We ran r2SCAN on InAlSn2 (P4/mmm) and found that its shear modulus is 6.7 GPa, its Young modulus is 19.3 GPa, its Poisson coefficient is 0.43, its crystal density is 6.41 g/cc, its bulk modulus B is 46.6 GPa and its universal anisotropy index A^U is 1.5. When La12Ni6Al (Im-3) is calculated with r2SCAN, the absolute value of the nuclear quadrupole coupling constant of nickel is 26.6 MHz, the highest Ni NQR frequency is 13.8 MHz and the main component Vzz of the EFG tensor at Al is 0.00 ×10²¹ V/m². We ran r2SCAN+U on KNiInF6 (P-31c) and found that its mh* (ab plane) is 41 m_e. When BaZn2Al2 (I4/mmm) is calculated with r2SCAN, the shear modulus is 38.7 GPa, the Young modulus is 93.5 GPa, the Poisson coefficient is 0.21, the crystal density is 4.82 g/cc, the bulk modulus B is 53.4 GPa and the universal anisotropy index A^U is 0.79.